transition-state theory on optB88-vdW//r2SCAN+rVV10 (no better than guessing on published processes) run on uncovered TiN(100) compared with amorphous SiO2 having an OH density of 4.1 nm⁻², initial uptake of MoOF4 after the inhibitor butanethiol (100 Pa; a layer with a one-molecule gap in each cell wherever it stays), precursor pressure at the surface 10 Pa (remark: r2SCAN+rVV10 missed its lab check on sticking probabilities; first steps on ideal surfaces, not a film's selectivity; one patch of a glass that a learned potential made; the slab has a lower form; this approach missed its lab check on selectivity; uptake on TiN(100) is rough) finished: log10 of the uptake rate on TiN(100) over that on SiO2 at 250 °C = -0.2